| Compound | Case | Functional | Remark | E_seg (best site, relative to the matching site in bulk MoSi2, negative if bound) [eV] |
|---|---|---|---|---|
| C11b MoSi2 bicrystal with S-for-Si substitution at its (112)[1-10] symmetric tilt boundary | solute coverage 1.22 atoms/nm² | RPBE | not checked against measurements | -0.96 |